Calculated properties

Within DFT-PBEsol, PtPd3Ni2Si3 (Amm2) (+1% uniaxial strain along [001]) is found to have a largest Pt–ligand distance in the first coordination shell of 2.437 angstrom and a mean lateral strain ε$_{lat}$ of -0.380 %.

MnCoPtNi (Pmmm) (+1.5% biaxial strain in the (001) plane) was studied in DFT-PBEsol, where its largest Pt–ligand distance in the first coordination shell equals 2.583 angstrom.

monoclinic HfPtS$_4$ (No. 10) (uniaxial strain ε = +3% along [100]) was studied in PBE+D3(BJ), where its largest Pt–ligand distance in the first coordination shell equals 2.439 angstrom and its mean lateral strain ε$_{lat}$ equals -0.283 %.

Within DFT-PBE, PtNiSi2 (Pmc21) (-2.4% biaxial strain in the (100) plane) is found to have a largest Pt–ligand distance in the first coordination shell of 2.796 angstrom and a lattice strain perpendicular to the (100) planes of 2.708 %.

Within DFT-PBE, orthorhombic Co$_2$PtPd (No. 65) (uniaxial strain ε = -2% along [001]) is found to have a largest Pt–ligand distance in the first coordination shell of 2.683 angstrom and a mean lateral strain ε$_{lat}$ of 0.542 %.

orthorhombic Mn$_2$Fe$_3$Pt$_4$Ni$_3$ (No. 38) (uniaxial strain ε = -1.5% along [001]) was studied in DFT-PBE, where its largest Pt–ligand distance in the first coordination shell equals 2.748 angstrom and its mean lateral strain ε$_{lat}$ equals 0.476 %.

monoclinic ZrTi$_2$PtSi$_4$ (No. 6) ((001)-plane biaxial strain: -1%) was studied in DFT-PBEsol, where its largest Pt–ligand distance in the first coordination shell equals 2.940 angstrom and its lattice strain perpendicular to the (001) planes equals 2.115 %.

Within DFT-PBEsol, Ta3PtSi4 (Pm) (-1% biaxial strain in the (001) plane) is found to have a largest Pt–ligand distance in the first coordination shell of 2.371 angstrom and a lattice strain perpendicular to the (001) planes of 1.816 %.

Within DFT-PBEsol, orthorhombic MoPtNi (No. 44) (uniaxial strain ε = +1% along [001]) is found to have a largest Pt–ligand distance in the first coordination shell of 2.696 angstrom and a mean lateral strain ε$_{lat}$ of -0.315 %.

Within DFT-PBEsol, monoclinic PtAgCu$_4$ (No. 6) ((001)-plane biaxial strain: +1%) is found to have a largest Pt–ligand distance in the first coordination shell of 2.834 angstrom and a lattice strain perpendicular to the (001) planes of -0.774 %.

Pt8GeSi7 (Pm) (-3% biaxial strain in the (100) plane) was studied in DFT-PBEsol, where its largest Pt–ligand distance in the first coordination shell equals 3.043 angstrom and its lattice strain perpendicular to the (100) planes equals 3.594 %.

orthorhombic Pt$_2$GeSi (No. 26) ((001)-plane biaxial strain: -2%) was studied in DFT-PBE, where its largest Pt–ligand distance in the first coordination shell equals 3.049 angstrom and its lattice strain perpendicular to the (001) planes equals 2.395 %.

Within DFT-PBE, orthorhombic FeCoPtNi (No. 47) ((001)-plane biaxial strain: +0.8%) is found to have a largest Pt–ligand distance in the first coordination shell of 2.615 angstrom and a lattice strain perpendicular to the (001) planes of -0.776 %.

Within DFT-PBEsol, Mn2PtNi5 (Pmmm) (+2% uniaxial strain along [100]) is found to have a largest Pt–ligand distance in the first coordination shell of 2.590 angstrom and a mean lateral strain ε$_{lat}$ of -0.676 %.

monoclinic Pt$_5$Pd$_3$Si$_8$ (No. 6) (uniaxial strain ε = +1% along [001]) was studied in DFT-PBEsol, where its largest Pt–ligand distance in the first coordination shell equals 2.927 angstrom and its mean lateral strain ε$_{lat}$ equals -0.351 %.

Within DFT-PBE, orthorhombic FePtPdNi (No. 47) is found to have a largest Pt–ligand distance in the first coordination shell of 2.728 angstrom.

orthorhombic Fe$_2$PtNi (No. 47) (uniaxial strain ε = +2.4% along [010]) was studied in DFT-PBEsol, where its largest Pt–ligand distance in the first coordination shell equals 2.632 angstrom and its mean lateral strain ε$_{lat}$ equals -0.745 %.

orthorhombic Mo$_2$PtAg (No. 25) (uniaxial strain ε = -2% along [001]) was studied in DFT-PBE, where its largest Pt–ligand distance in the first coordination shell equals 2.867 angstrom and its mean lateral strain ε$_{lat}$ equals 0.528 %.

Within DFT-PBE, RhPtPb4 (Cmme) is found to have a largest Pt–ligand distance in the first coordination shell of 3.054 angstrom.

monoclinic PtNiGeSi (No. 6) ((001)-plane biaxial strain: -1.2%) was studied in DFT-PBE, where its largest Pt–ligand distance in the first coordination shell equals 2.987 angstrom and its lattice strain perpendicular to the (001) planes equals 1.346 %.

Within DFT-PBE, IrPt4Al7 (P2/m) (at 4 GPa) is found to have a largest Pt–ligand distance in the first coordination shell of 2.986 angstrom and a relative volume variation of -2.858 %.

monoclinic CoPt$_3$Ge$_4$ (No. 6) ((010)-plane biaxial strain: +1.6%) was studied in DFT-PBE, where its largest Pt–ligand distance in the first coordination shell equals 3.035 angstrom and its lattice strain perpendicular to the (010) planes equals -2.006 %.

orthorhombic HfPtSi (No. 62) ((001)-plane biaxial strain: +1.5%) was studied in DFT-PBEsol, where its largest Pt–ligand distance in the first coordination shell equals 3.084 angstrom and its lattice strain perpendicular to the (001) planes equals -1.019 %.

orthorhombic CaPtGa (No. 62) (uniaxial strain ε = +2% along [100]) was studied in DFT (r2SCAN), where its largest Pt–ligand distance in the first coordination shell equals 2.667 angstrom and its mean lateral strain ε$_{lat}$ equals -0.613 %.